compound & case & functional & remark & IR intensity per cell with the field normal to the surface [km/mol] \\
\hline
pristine Si(001)(2×1) & band of the Si-H stretch of SiH bonded to three Si (one mode per cell) at the reacting site after the step SiH4(g) → SiH3* + H* (at the two atoms of one dimer (bare Si and bare Si)), slab model with a cell area of 2.4 nm² & rev-vdW-DF2 & not checked against measurements; the product may have lower forms & 9.7 \\